Computed values

When hexagonal EuAuP [P6$_{3}$/mmc] is calculated with r²SCAN+U, the mean combined spin moment of each Eu atom and the polarization it induces is 7.01 μB. When monoclinic Li$_{4}$TaVO$_{6}$ [C2] is calculated with r²SCAN+U, the mean combined spin moment of each V atom and the polarization it induces is 2 μB. We ran r²SCAN+U on CaV4O9 [P4/n] and found that its mean combined spin moment of each V atom and the polarization it induces is 1 μB. When tetragonal Ca$_{3}$Cu$_{2}$O$_{4}$Cl$_{2}$ [I4/mmm] is calculated with r²SCAN, the mean combined spin moment of each Cu atom and the polarization it induces is 0.59 μB. When rhombohedral NaBa$_{3}$PdO$_{6}$ [R$\bar{3}$c] is calculated with r²SCAN, the mean combined spin moment of each Pd atom and the polarization it induces is 0.99 μB. We ran r²SCAN on tetragonal half-doped LSMO [I-42m] and found that its mean combined spin moment of each Mn atom and the polarization it induces is 3.49 μB. When orthorhombic KFeF$_{3}$ (potassium iron(II) fluoride) [Cmmm] is calculated with r²SCAN+U, the mean combined spin moment of each Fe atom and the polarization it induces is 4 μB. When monoclinic NaMn$_{2}$Mo$_{2}$O$_{10}$H$_{3}$ [C2/m] is calculated with r²SCAN+U, the mean combined spin moment of each Mn atom and the polarization it induces is 5 μB. When B1 manganese(II) oxide is calculated with r²SCAN, the mean combined spin moment of each Mn atom and the polarization it induces is 4.89 μB. When tetragonal VRhPdAu [P4mm] is calculated with r²SCAN, the mean combined spin moment of each V atom and the polarization it induces is 1.2 μB. We ran r²SCAN on monoclinic SrAg(SeO$_{3}$)$_{2}$ [C2/c] and found that its mean combined spin moment of each Ag atom and the polarization it induces is 1 μB. We ran r²SCAN+U on beta-CrPO4 [Cmcm] and found that its mean combined spin moment of each Cr atom and the polarization it induces is 3 μB. We ran r²SCAN+U on triclinic Zn$_{2}$MnSbO$_{6}$ [P1] and found that its mean combined spin moment of each Mn atom and the polarization it induces is 4 μB. When EuRu4P12 [Im-3] is calculated with r²SCAN+U, the mean combined spin moment of each Eu atom and the polarization it induces is 6.92 μB. When monoclinic Li$_{4}$CuTaO$_{6}$ [C2] is calculated with r²SCAN, the mean combined spin moment of each Cu atom and the polarization it induces is 2 μB. We ran r²SCAN+U+rVV10 on K2MnBr6 [P21/c] and found that its mean combined spin moment of each Mn atom and the polarization it induces is 3 μB. We ran r²SCAN+U on orthorhombic Na$_{2}$EuInSb$_{2}$ [Pmc2$_{1}$] and found that its mean combined spin moment of each Eu atom and the polarization it induces is 7.11 μB. When orthorhombic BaMnSn$_{2}$Se$_{4}$ [Cmcm] is calculated with r²SCAN, the mean combined spin moment of each Mn atom and the polarization it induces is 4.92 μB. We ran r²SCAN+U on orthorhombic KNiIrF$_{6}$ [Imma] and found that its mean combined spin moment of each Ni atom and the polarization it induces is 2 μB. When BaMnSe3 [C2/c] is calculated with r²SCAN, the mean combined spin moment of each Mn atom and the polarization it induces is 2.94 μB. We ran r²SCAN+rVV10 on tetragonal Cs$_{2}$TaI$_{5}$Cl [I4mm] and found that its mean combined spin moment of each Ta atom and the polarization it induces is 1 μB. When LaMnO3 [R-3c] is calculated with r²SCAN, the mean combined spin moment of each Mn atom and the polarization it induces is 3.98 μB. We ran r²SCAN+U on BiCrTeO6 [P-31c] and found that its mean combined spin moment of each Cr atom and the polarization it induces is 3 μB. We ran r²SCAN on CuTi2Te4 [Fd-3m] and found that its mean combined spin moment of each Ti atom and the polarization it induces is 0.52 μB.